Simulation summary

Crystal & System & Method & Remark & Result \\
\hline
clean Rh(111) & C atom (in C5H5; bonded to H and 2 C, and to Rh of the surface; one of 5 alike) of reacted RuCp2 (split into C5H5Ru (on Rh) and C5H5 (on Rh)), adsorbed at an areal density of 1.01/nm² & RPBE ΔSCF on r2SCAN+rVV10 geometries & not checked against measurements; other products may be lower & C 1s core-level shift relative to C bonded to H, 2 C and Ru in gas-phase RuCp2 (adsorbate-free surface's work function added) -0.85 eV \\
clean Ti(0001) & C atom (in C2H5S; bonded to 2 H, C and S) of reacted EtSH (split into C2H5S (on Ti) and H (on Ti)), adsorbed at an areal density of 0.84/nm² & PBEsol ΔSCF on r2SCAN+rVV10 geometries & not checked against measurements; other products may be lower & core-level C 1s binding-energy shift (relative to C bonded to 2 H, C and S in gaseous EtSH, after adding the adsorbate-free surface's work function) -2.00 eV \\
bare monoclinic ZrO2(-111) & C atom (in C3H9Si; bonded to 3 H and Si; one of 3 alike) of the adsorbed product of the step SiMe3(NMe2) → SiMe3* + NMe2*, coverage 0.75 per nm² & HSE06 ΔSCF on r2SCAN+rVV10 geometries & not checked against measurements; the product may have lower forms & C 1s core-electron binding energy (CEBE) relative to that of C with 3 H and one Si as bonded neighbours in the free Me3SiNMe2 molecule -0.27 eV \\
hydroxylated wurtzite ZnO(0001), with 5.6 bridging OH per nm² & C atom (in C4H12GaN2; bonded to 3 H and N; C-N 1.44 Å; one of 2 alike) of the adsorbed product of the step O-H* + Ga(NMe2)3 → O-Ga(NMe2)2* + HNMe2, coverage 0.92 per nm² & r2SCAN ΔSCF on r2SCAN+rVV10 geometries & not checked against measurements; the slab has an unscreened polarization field; the product may have lower forms & core-level C 1s binding-energy shift (relative to C bonded to 3 H and N in gaseous Ga(NMe2)3) -2.57 eV; initial-state part of the C 1s shift (relative to C bonded to 3 H and N in gaseous Ga(NMe2)3) -1.77 eV; final-state (screening) part of the C 1s shift (relative to C bonded to 3 H and N in gaseous Ga(NMe2)3) -0.80 eV \\
clean Mo(110) & C atom (bonded to H, 2 C and Ru, and to Mo of the surface) of intact adsorbed RuCp2, adsorbed at an areal density of 0.89/nm² & PBEsol ΔSCF on r2SCAN+rVV10 geometries & not checked against measurements; partly dissociated, with a bond stretched by over 18% & C 1s core-level shift relative to C bonded to H, 2 C and Ru in gas-phase RuCp2 (adsorbate-free surface's work function added) -0.93 eV \\
hydroxylated hexagonal La2O3(0001), with 10.0 OH per nm² & C atom (in C6H6N; bonded to H and 2 C; one of 5 alike) of the adsorbed product of the step OH* + aniline → NHPh* + H2O, coverage 0.83 per nm² & PBEsol ΔSCF on r2SCAN+rVV10 geometries & not checked against measurements; one of several forms of this termination; the surface is metastable, as it has a lower form; the product may have lower forms; a little less sure, as it converged slowly & core-level C 1s binding-energy shift (relative to C bonded to H and 2 C in gaseous aniline, C-C 1.39 to 1.40 Å) -1.98 eV \\
hydroxylated cubic bixbyite In$_{2}$O$_{3}$(111) (3.4 bridging OH/nm²) & C atom (in C2H6InO; bonded to 3 H and O) of the adsorbed product of the step O-InMe2* + H2O2 → O-InMe(OMe)* + H2O (earlier: InMe3 binds at O-H and loses Me as CH4), adsorbed at an areal density of 0.56/nm² & HSE06 ΔSCF on r2SCAN+rVV10 geometries & not checked against measurements; the product may have lower forms & C 1s core-level shift relative to C bonded to 3 H and In in gas-phase InMe3 1.12 eV \\
monoclinic HfO$_{2}$(-111) fluorinated to 18.3 F atoms/nm² & C atom (bonded to 3 H and C; one of 6 alike) of intact adsorbed SiH2(NHtBu)2, adsorbed at an areal density of 0.76/nm² & r2SCAN ΔSCF on r2SCAN+rVV10 geometries & not checked against measurements; the surface is metastable, as it has a lower form; a bond of the surface opens & core-level C 1s binding-energy shift (relative to C bonded to 3 H and C in gaseous SiH2(NHtBu)2) -0.19 eV; initial-state part of the C 1s shift (relative to C bonded to 3 H and C in gaseous SiH2(NHtBu)2) 0.69 eV; final-state (screening) part of the C 1s shift (relative to C bonded to 3 H and C in gaseous SiH2(NHtBu)2) -0.88 eV \\